We ran r²SCAN+rVV10 on the (21-34) surface plane of PbGeSe2 (R3m) and found that its surface energy σ is 0.40 J m⁻².

When the (311) surface plane of ZrTc2Zn (Fm-3m) is calculated with r²SCAN+rVV10 (remark: perhaps lowered by a distortion), the surface energy σ is 1.77 J m⁻².